Calculations on intermetallic Mn₆Fe₃Co₂Ni (Cc, no. 9) with DFT-PBEsol yield a volume of 10.1 Å³/atom.